DFT-PBEsol gives a (001) film of yttrium antimonide (YSb) (thickness of about 12 Å, with substitution of the outermost Y by La) a density of electronic states g(E) within roughly 0.2 eV on either side of the Fermi level of 0.163 states/eV per atom. GFN1-xTB (tight binding) predicts that an In_Ge center (site 4 of 5) in Ge5Si2C (P3m1, trigonal) (In doping level: 20%) has a density of electronic states g(E) within roughly 0.4 eV on either side of the Fermi level of 0.202 states/eV per atom. rev-vdW-DF2 predicts that the (001) face of vanadium dioxide(R) (film 4.3 angstroms in thickness) (remark: doubtful: it includes the strain energy of another functional's geometry) has a surface formation energy of 1.72 J/m^2. DFT (LDA) predicts that a sheet of Ga6Te2SeS3 has an E_vac − E_VBM of 5.76 eV. DFT-PBE predicts that a (100) film of ordered Sn0.5Si0.5O2 (approximately 9 Å thick, indexed in the unit cell of the ordered structure) has an electron affinity of 5.55 eV. DFT-PBE gives a Sb_Si center (next to 4 Ge, 3 Nb, 1 Si and 2 W) in NbWGeSi3 (Pm, monoclinic) (substituted fraction x = 1/12) a density of electronic states g(E) within roughly 0.4 eV on either side of the Fermi level of 0.267 states/eV per atom. r²SCAN+D3(BJ) predicts that In5N2P3 (R3m, rhombohedral) has a density of electronic states g(E) within roughly 0.2 eV on either side of the Fermi level of 0.073 states/eV per atom. DFT (LDA) predicts that the (001) rock-salt hafnium carbide surface (Fm-3m, cubic) (film 11.5 angstroms in thickness) has a density of electronic states g(E) within roughly 0.2 eV on either side of the Fermi level of 0.153 states/eV per atom.